{"formula": "amorphous Ga2O3", "case": "Ga atom (bonded to 5 O; 3.41 Å from the defect) at interstitial H (charge -1; as a hydroxyl; nearest metals Ga at 2.4 Å, Ga at 2.5 Å, Ga at 2.6 Å, Ga at 2.6 Å and Ga at 2.9 Å)", "xc": "HSE06 on r²SCAN geometries", "remark": "such values missed their lab check; a learned potential made the glass; metals trap two of the electrons; includes a lasting rearrangement of the glass; the sign means little, as η is near 1", "quadrupole coupling C_Q of ⁷¹Ga [MHz]": -16.0}
{"formula": "reaction ZrCp2Cl* → ZrCpCl* + (Cp)* on Al-terminated D023-ZrAl3(110)", "xc": "RPBE//rev-vdW-DF2", "remark": "the barrier may be far too high, as the path may not begin at the reactant's lowest pose", "activation barrier from the adsorbed reactant [eV]": 0.99}
{"formula": "hexagonal GaN", "case": "Ga-site Fe neighboring N-site F, charge +1, spin 2, about Cs symmetry, nucleus: Ga with 4 N at 1.91 to 1.95 Å, 3.31 Å from the atom with the most spin", "xc": "HSE06", "remark": "the isotropic part lacks core polarization", "principal ⁶⁹Ga hyperfine value (smallest in size) [MHz]": 11.3, "principal ⁶⁹Ga hyperfine value (middle in size) [MHz]": 11.7, "principal ⁶⁹Ga hyperfine value (largest in size) [MHz]": 14.5}
{"formula": "ligand-exchange pathway from VCl4 + Al(C2H5)3 to V(C2H5)Cl3 + Al(C2H5)2Cl in the gas phase", "xc": "ωB97X-D3(BJ)", "reaction entropy at 298 K and 1 bar [J/(mol K)]": 14.5, "zero-point contribution to the reaction enthalpy [kJ/mol]": 1.4}
{"formula": "transition state of the gas-phase abstraction Al(N(CH3)2)3 + H → Al(CH3NCH2)(N(CH3)2)2 + H2", "case": "along the doublet reaction coordinate", "xc": "ωB97X-D3(BJ)", "C-H distance (breaking bond) [Å]": 1.26, "C-H Mayer bond order (breaking bond)": 0.62, "H-H distance (forming bond) [Å]": 1.07, "H-H Mayer bond order (forming bond)": 0.34}
{"formula": "HfO2/SiO2 on Si0.75Ge0.25(001) strained to Si", "case": "added F atom (bonded to 1 Si at 1.60 Å; 0.4 Å into the amorphous SiO2 from the Si0.75Ge0.25/SiO2 interface at the channel's upper face) at a Si dangling bond (backed by one Ge, one O and one Si) with added F (charge 0; 0.2 Å into the Si0.75Ge0.25 from the Si0.75Ge0.25/SiO2 interface at the channel's upper face) in a stack", "xc": "HSE06", "remark": "one small model of the interface; the alloy is an ordered stand-in", "intrinsic-atomic-orbital (IAO) charge of F (ground state) [e]": -0.54}
{"formula": "Mo3Al", "sg": "Pm-3n", "case": "dissolved Y, chemical potentials bounded by the elemental phases or spontaneous vacancy formation, competing compounds not considered", "xc": "RPBE on r²SCAN geometries", "remark": "the same calculation in r2SCAN missed its lab check", "equilibrium activation energy of diffusion by Mo vacancies, from its most stable site (Mo-rich) [eV]": 5.78, "equilibrium activation energy of diffusion by Mo vacancies, from its most stable site (Al-rich) [eV]": 5.47}
{"formula": "a bilayer of GaSe-type Ga2SSe (S-Ga-Ga-Se from the bottom) on ZrS2 sliding from AbC AccA to AbC BaaB stacking", "case": "sites lettered from the bottom, anions in capitals, strained to a common lattice", "xc": "r²SCAN+rVV10", "remark": "not checked against measurements", "lattice constant [Å]": 3.670, "biaxial strain of the ZrS2 layer [%]": -0.18, "biaxial strain of the GaSe-type Ga2SSe (S-Ga-Ga-Se from the bottom) layer [%]": 0.16, "magnitude of the electrostatic potential step across a lone GaSe-type Ga2SSe layer on this lattice [V]": 0.215, "change in the electrostatic potential step (vacuum above minus below) [mV]": -39.7, "switchable 2D polarization (half the magnitude of the change in the vertical dipole per area) [pC/m]": 0.176}